DFT results

With WC, we obtain for rhombohedral Cd<sub>2</sub>HfTiO<sub>6</sub> in R3, #146 (remark: doubtful: it includes the strain energy of another functional's geometry) a ΔE<sub>mix</sub> vs. R-3 CdHfO<sub>3</sub> and R-3 CdTiO<sub>3</sub> of 5.384 meV per atom.